[r2SCAN+rVV10] free-standing (001) slab of antipolar orthorhombic (Pbca) Hf0.5Zr0.5O2 with 6 cation layers, indexing cell 10.0 × 5.2 × 5.1 Å, Hf–Zr alternating-plane order, bare faces, 2 La-for-Hf and 1 O vacancy per 53 Å² cell, dopants in the second cation layer from the surface (remark: this method missed its lab check; the doped film is only metastable with the dopants in the middle): segregation energy from the film's middle (negative if favorable) = -0.679 eV per La